Task: estimate the HSE06 hybrid DFT result for W_Zn-H complex near the a-HfO2/a-InGaZn4O7 interface (at a depth of 2.7 Å in amorphous InGaZn4O7 from interface 1) (remark: one site in one model; shallow levels aren't counted; includes a wider rearrangement of the stack; its depth differs with its charge).
Answer: thermodynamically stable charge state with E_F at the valence band maximum of amorphous InGaZn4O7 5 e and thermodynamically stable charge state for E_F at the a-InGaZn4O7 CBM 4 e